Within GGA-PBEsol, Sn7S5Se2 in C2/m is found to have a mean bond length between the Sn site and its 6 nearest neighbours of 2.902 Å. SrPbF6 in R-3 was studied in GAM (remark: doubtful), where its directionally averaged hole effective mass (harmonic mean) equals 6.278 m_0. MgCu2-type ScNi2 (at a pressure of 5 GPa) was studied in r²SCAN (remark: without LO-TO splitting), where its highest-frequency Γ mode without LO–TO splitting equals 351 cm-1. Within r²SCAN, In4BiAs2Sb in C222 (ordered C222 structure) is found to have a ΔH_f of -0.2 eV per atom.